formula	symmetry	theory	result
Ca5Bi2O2	P4/mmm	r2SCAN	C33 108.5 GPa; C44 35.55 GPa; VRH Poisson's ratio 0.236; aggregate compressional wave velocity VP 4.554 km/s; polycrystalline transverse sound velocity 2.679 km/s; Debye temperature from elastic constants 305.6 K
hexagonal Hf1 Sc2 Zn6	P6/mmm	PBEsol	C33 134.9 GPa; C44 62.61 GPa; VRH Poisson's ratio 0.229; aggregate compressional wave velocity VP 5.005 km/s; polycrystalline transverse sound velocity 2.967 km/s; Debye temperature from elastic constants 384.7 K
hexagonal Ca3 In3 Pt2	P-62m	PBEsol	C33 52.42 GPa; C44 35.42 GPa; VRH Poisson's ratio 0.312; aggregate compressional wave velocity VP 3.379 km/s; polycrystalline transverse sound velocity 1.765 km/s; Debye temperature from elastic constants 204.4 K
tetragonal Al5 Ir4 Ti1	P4/mmm	PBEsol	C33 238.8 GPa; C44 135.3 GPa; VRH Poisson's ratio 0.264; aggregate compressional wave velocity VP 5.536 km/s; polycrystalline transverse sound velocity 3.135 km/s; Debye temperature from elastic constants 431.7 K
trigonal Br6 Cs2 Ta1	P-3m1	PBEsol	C33 18.64 GPa; C44 2.98 GPa; VRH Poisson's ratio 0.288; aggregate compressional wave velocity VP 1.991 km/s; polycrystalline transverse sound velocity 1.086 km/s; Debye temperature from elastic constants 112.0 K
trigonal Ba3 In4 Sr2	P-3m1	PBEsol	C33 48.42 GPa; C44 12.64 GPa; VRH Poisson's ratio 0.239; aggregate compressional wave velocity VP 2.835 km/s; polycrystalline transverse sound velocity 1.660 km/s; Debye temperature from elastic constants 166.2 K
trigonal Al1 N6 Nb1 W4	P3m1	HSE06	C33 592.7 GPa; C44 55.42 GPa; VRH Poisson's ratio 0.397
Ti3NbRu4	P4/mmm	PBEsol	C33 395.9 GPa; C44 92.91 GPa; VRH Poisson's ratio 0.311; aggregate compressional wave velocity VP 6.416 km/s; polycrystalline transverse sound velocity 3.363 km/s; Debye temperature from elastic constants 459.8 K
LaAu2AgAl2	P-3m1	PBEsol	C33 122.5 GPa; C44 39.05 GPa; VRH Poisson's ratio 0.315; aggregate compressional wave velocity VP 4.023 km/s; polycrystalline transverse sound velocity 2.089 km/s; Debye temperature from elastic constants 256.6 K
Mg2ScZn	I4/mmm	PBEsol	C33 72.17 GPa; C44 53.56 GPa; VRH Poisson's ratio 0.235; aggregate compressional wave velocity VP 5.526 km/s; polycrystalline transverse sound velocity 3.253 km/s; Debye temperature from elastic constants 396.6 K
tetragonal Ga1 Mg4 Pb1	P4/mmm	PBEsol	C33 71.34 GPa; C44 26.29 GPa; VRH Poisson's ratio 0.256; aggregate compressional wave velocity VP 4.158 km/s; polycrystalline transverse sound velocity 2.380 km/s; Debye temperature from elastic constants 271.6 K
tetragonal N1 Ti1 V2	P4/nmm	PBEsol	C33 380.4 GPa; C44 59.50 GPa; VRH Poisson's ratio 0.330; aggregate compressional wave velocity VP 7.619 km/s; polycrystalline transverse sound velocity 3.839 km/s; Debye temperature from elastic constants 569.8 K